Computed values

Within r2SCAN meta-GGA, Co5Si2B [I4/mcm] is found to have a net magnetization of 0.6 μB/atom.
Within r2SCAN+rVV10, AuPS2 [Pm] is found to have a modulus of rigidity of 17.3 GPa, an elastic modulus of 43.9 GPa, a Poisson coefficient of 0.27, a mass density of 5.53 g/cc, a bulk modulus under hydrostatic loading of 23.8 GPa and a universal anisotropic index of 7.1.
Co4MgSc5 [P4/mmm] was studied in r2SCAN meta-GGA (remark: metallic, and in good metals electrons carry most of the heat), where its B/G equals 1.49, its v_l equals 5.67 km s⁻¹, its transverse acoustic velocity equals 3.37 km s⁻¹, its average speed of sound equals 3.74 km s⁻¹, its Θ_D equals 431 K and its κ_ph,min equals 1.0 W/mK.
Al7Ga3Zn2 [P2/m] was studied in r2SCAN meta-GGA, where its Al 3p PDOS per atom integrated over occupied states equals 2.1 and its E_F-referenced center of mass of the occupied Al 3p partial DOS equals -4.44 eV.
K2HoScTe4 [P2/m] was studied in r2SCAN+rVV10, where its m_e* along b equals 0.47 m_e, its m_n* at 9° to the bc-plane normal equals 0.70 m_e and its effective electron mass at 9° to the c direction equals 1.2 m_e.
Within r2SCAN meta-GGA, TiRhSi2 [Pnma] is found to have a real part of the relative permittivity at 633 nm of 17 and an imaginary part of the dielectric constant at a wavelength of 633 nm of 30.
Within r2SCAN meta-GGA, CaRu2Ga2B [P4/mmm] is found to have an Im ε_inter at ħω = 3 eV of 11 and an Im ε_inter at ħω = 5 eV of 9.0.
Within r2SCAN meta-GGA, AlInTi6 [P-6m2] is found to have an Im ε_inter at ħω = 0.5 eV of 89, an Im ε_inter at ħω = 0.75 eV of 59, an Im ε_inter at ħω = 1 eV of 47, an Im ε_inter at ħω = 1.25 eV of 31, an Im ε_inter at ħω = 1.5 eV of 22 and an Im ε_inter at ħω = 2 eV of 25.
La2BaS4 [I-42d] was studied in HSE06 hybrid DFT, where its computed smallest direct band-gap energy E_g,dir equals 3.05 eV and its computed band gap with SOC equals 3.01 eV.
Within r2SCAN meta-GGA, Sr2GeO4 [P2_1/c] is found to have a Ge 4s PDOS per atom integrated over occupied states of 0.5, an occupied Ge 4s band centre relative to the VBM of -6.04 eV, a Ge 4p PDOS per atom integrated over occupied states of 1.0, an occupied Ge 4p band centre relative to the VBM of -3.24 eV, an O 2p PDOS per atom integrated over occupied states of 5.2 and an occupied O 2p band centre relative to the VBM of -1.58 eV.
Within r2SCAN+rVV10, Tl2CdSiSe4 [I-42m] is found to have an average atomic basin volume of thallium from Bader analysis of 27.6 Å^3, an average atomic basin volume of cadmium from Bader analysis of 20.4 Å^3, an average atomic basin volume of silicon from Bader analysis of 8.6 Å^3 and an average atomic basin volume of selenium from Bader analysis of 32.2 Å^3.
Pt8Cu2Sb [C2/m] was studied in r2SCAN meta-GGA, where its spectral width of the hyperbolic regime equals 0.00 eV and its mean imaginary part of the interband dielectric function from 800 to 2500 nm equals 68.